- V_O–S pair near the orthorhombic Hf0.5Zr0.5O2(100)/amorphous SiO2 heterointerface, 0.7 Å from interface 1, on the orthorhombic Hf0.5Zr0.5O2 side: r2SCAN (remark: one site in one model; the defect moves or rebonds away from this site; includes a wider rearrangement of the stack; the same calculation in HSE06 missed its lab check) Et − EV (+6/+2, o-Hf0.5Zr0.5O2) 1.20 eV